With DFT-LDA, we obtain for a sheet of TaS2 (-1% biaxial strain in its plane) a DOS within ~0.2 eV of E_F of 0.752 states/eV per atom.
Experiment gives VC (Fm-3m) a shear modulus of 157 GPa (298 K) and a Young's modulus of 434 GPa (297 K). Calculations on rock-salt VC [Fm-3m] with AM05 yield a DOS within ~0.2 eV of E_F of 0.538 states/eV per atom, an average v_F of 4.889 10⁵ m/s, a shear modulus (VRH average) of 225.1 GPa, an E_Hill of 548.7 GPa, an elastic stiffness coefficient c11 of 696.5 GPa and an elastic stiffness coefficient c12 of 139.7 GPa.